DFT results

According to LDA, a Pb$_{\mathrm{Sc}}$ center (5-fold site) in Sc$_{2}$Zn$_{2}$O$_{5}$ (space group R3m, no. 160) (sublattice concentration 1/8) (remark: doubtful: it includes the strain energy of another functional's geometry) has a ΔE$_{sub}$ of 8.38 eV.
At the rMS-RPBEl level, a C$_{\mathrm{i}}^{0}$ center in Ta$_{7}$WC$_{4}$ (space group Pm, no. 6) (pure-element reservoirs, 24-atom supercell) (remark: doubtful: it includes the strain energy of another functional's geometry) shows a ΔE$_{f}$ of -0.03 eV.
At the EAM (force field) level, Fe$_{3}$Co (space group P4/nmm, no. 129) shows a Voigt–Reuss–Hill shear modulus of 74.69 GPa, a Young's modulus E in the Hill approximation of 196.7 GPa, a second-order elastic constant C$_{11}$ of 224.8 GPa, a second-order elastic constant C$_{12}$ of 155.5 GPa, a second-order elastic constant C$_{13}$ of 155.3 GPa and a second-order elastic constant C$_{33}$ of 226.4 GPa.
According to rVV10, a sheet of Hf3TaS2Se6 (space group P2/m) (2 layers) has a cleavage energy E$_{cl}$ of 0.44 J/m^2.
At the PBEsol level, a Fe$_{\mathrm{Ni}}^{0}$ center (next to 2 Fe, 2 Mn, 6 Ni and 2 Pd) in MnFePd$_{3}$Ni$_{3}$ (space group P4mm, no. 99) (32 atoms/cell) shows a density of states N(E) averaged over approximately E$_{F}$ ± 0.4 eV of 0.775 states/eV per atom, a spin polarisation in the vicinity of the Fermi level of -28.09 %, a net spin magnetisation per cell of 40.05 Bohr magnetons and a largest local magnetic moment (spin contribution) of 3.706 Bohr magnetons.
At the PBEsol level, a V$_{\mathrm{Nb}}^{0}$ center in TiNbZn$_{2}$ (space group P4/mmm, no. 123) (pure-element reservoirs, 32-atom supercell) shows a ΔE$_{f}$ of 2.12 eV.
At the HSE06 level, a SrCoTeO$_{5}$(110) slab (space group C2/c, no. 15) (10.4 Å thick) shows a largest local magnetic moment (spin contribution) of 2.592 Bohr magnetons.
According to HISS, a Si$_{\mathrm{O}}$ center (next to 1 Ir) in Ba$_{2}$IrO$_{4}$ (space group I4/mmm, no. 139) (sublattice concentration 1/20) has a density of states N(E) averaged over approximately E$_{F}$ ± 0.4 eV of 0.163 states/eV per atom.
At the r2SCAN+SOC level, a Hf$_{\mathrm{Y}}$ center in YP$_{5}$ (yttrium pentaphosphide) (space group P2$_{1}$/m, no. 11) (sublattice concentration 1/6) shows a ΔE$_{sub}$ of 1.69 eV.
According to HSEsol, a TiV$_{3}$(001) slab (space group Cmcm, no. 63) (6.3 Å thick) (remark: doubtful: it includes the strain energy of another functional's geometry) has a surface energy per unit area of 2.54 J/m^2.
According to PBEsol, Ca$_{3}$InGa (space group Cmcm, no. 63) has a volume of 28.5 Å3/atom.
According to r2SCAN, a CrFe$_{3}$Sb$_{4}$(10-10) slab (space group P-3m1, no. 164) (6.8 Å thick) (remark: doubtful: it includes the strain energy of another functional's geometry) has a surface energy per unit area of 0.92 J/m^2.